Task: estimate the DFT-LDA result for Al₃GaS₆ in #8 (remark: doubtful: it includes the strain energy of another functional's geometry).
Answer: energy of mixing ΔE_mix (reference states: Ga₂S₃ and Al₂S₃, both in space group I41md) 1.491 meV/atom

Q: What does DFT-LDA give for P substituting for Se in PbB2Se4 in I422 (1 in 16) (remark: doubtful: the moment doesn't fit the electron count, so bands are partly filled on this k-mesh)?
A: The calculated largest eigenvalue gap in the neighborhood of the Fermi level is 1.213 eV and the calculated HOMO-LUMO gap is 0.000 eV.